bare W(110), bis(tert-butylimido)bis(dimethylamido)molybdenum adsorbed on a full inhibitor layer of acetylacetone (enol) (bound by Hacac → C5H7O2* + ½ H2; 2.7 per nm²), less one molecule per cell,, 1.48 nm² cell; optB88-vdW//r²SCAN+rVV10 (remark: not checked against measurements; the inhibitors move aside, over an unknown barrier); adsorption energy for molecular (undissociated) adsorption, negative if favourable: -0.34 eV
clean Mo(110), tetrakis(dimethylamido)hafnium adsorbed on a full inhibitor layer of butanethiol (bound by BuSH → C4H9S* + ½ H2; 5.9 per nm²), less one molecule per cell,, 1.54 nm² cell; rev-vdW-DF2//r²SCAN+rVV10 (remark: not checked against measurements); adsorption energy for molecular (undissociated) adsorption, negative if favourable: -0.51 eV
bare TiN(100) surface, tricarbonyl(1,3-cyclohexadiene)ruthenium adsorbed, 1.16 nm² cell; r²SCAN+rVV10 (remark: not checked against measurements); adsorption energy for molecular (undissociated) adsorption, negative if favourable: -1.61 eV
model SiOCH: methylated a-SiO2, 2.8 Si-CH3 nm⁻², 1.4 OH nm⁻², SiHCl3 adsorbed, 1.45 nm² cell; rev-vdW-DF2//r²SCAN+rVV10 (remark: not checked against measurements; one patch of a glass that a learned potential made; the slab may have a lower form); adsorption energy for molecular (undissociated) adsorption, negative if favourable: -0.46 eV
amorphous Si3N4 with 4.3 NH2 and 4.3 NH per nm², tricarbonyl(trimethylenemethane)ruthenium adsorbed on a full inhibitor layer of HCOOH (bound by HCOOH + NH2* → CHO2* + NH3; 4.3 per nm²), less one molecule per cell,, 1.16 nm² cell; ωB97M-V//r²SCAN+rVV10 (remark: not checked against measurements; one patch of a glass that a learned potential made; the slab has a lower form); adsorption energy for molecular (undissociated) adsorption, negative if favourable: -0.68 eV
amorphous HfO2 film surface with an areal OH density of 6.7/nm², tetrakis(dimethylamido)hafnium adsorbed on a full inhibitor layer of methoxytrimethylsilane (bound by SiMe3(OMe) + H* → SiC3H9* + CH4O; 2.5 per nm²), 1.19 nm² cell; ωB97M-V//r²SCAN+rVV10 (remark: not checked against measurements; one patch of a glass that a learned potential made); adsorption energy for molecular (undissociated) adsorption, negative if favourable: -1.05 eV
bare C54-TiSi2(001), tricarbonyl(trimethylenemethane)ruthenium adsorbed on a full inhibitor layer of butanal (bound by butanal → C4H7O* + H*; 3.8 per nm²), 1.57 nm² cell; r²SCAN+rVV10 (remark: not checked against measurements; the inhibitors move aside, over an unknown barrier; the slab has a lower form); adsorption energy for molecular (undissociated) adsorption, negative if favourable: -0.66 eV
amorphous MoO3 with 4.1 × 10¹⁴ OH/cm² (model of Mo native oxide), butylphosphonic acid adsorbed, 1.46 nm² cell; ωB97M-V//r²SCAN+rVV10 (remark: not checked against measurements; one patch of a glass that a learned potential made); adsorption energy for molecular (undissociated) adsorption, negative if favourable: -1.63 eV
amorphous Al2O3 film surface with an areal OH density of 7.2/nm², MoCl5 adsorbed on a full inhibitor layer of trichloro(propyl)silane (bound by Si(nPr)Cl3 + H* → SiC3H7Cl2* + HCl; 2.7 per nm²), less one molecule per cell,, 1.11 nm² cell; HSE06-D3(BJ)//r²SCAN+rVV10 (remark: not checked against measurements; one patch of a glass that a learned potential made; the slab has a lower form); adsorption energy for molecular (undissociated) adsorption, negative if favourable: -1.54 eV
clean Ru(0001), HfI4 adsorbed on a full inhibitor layer of ethanol (bound by EtOH → C2H5O* + ½ H2; 5.7 per nm²), 1.57 nm² cell; r²SCAN+rVV10 (remark: not checked against measurements; it binds more strongly between the inhibitors); adsorption energy for molecular (undissociated) adsorption, negative if favourable: -0.57 eV
amorphous Ta2O5 with 4.7 OH per nm², tricarbonyl(trimethylenemethane)ruthenium adsorbed on a full inhibitor layer of bis(dimethylamino)dimethylsilane (bound by SiMe2(NMe2)2 + H* → SiC4H12N* + C2H7N; 3.1 per nm²), 1.27 nm² cell; rev-vdW-DF2//r²SCAN+rVV10 (remark: not checked against measurements; one patch of a glass that a learned potential made; the slab has a lower form); adsorption energy for molecular (undissociated) adsorption, negative if favourable: -0.37 eV
H/Si(100)-(2×1) at one H per dimer atom, bis(ethylcyclopentadienyl)ruthenium adsorbed on a full inhibitor layer of butylphosphonic acid (bound by BuPO3H2 + H* → PC4H10O3* + H2; 5.1 per nm²), less one molecule per cell,, 1.18 nm² cell; rev-vdW-DF2//r²SCAN+rVV10 (remark: not checked against measurements); adsorption energy for molecular (undissociated) adsorption, negative if favourable: -0.67 eV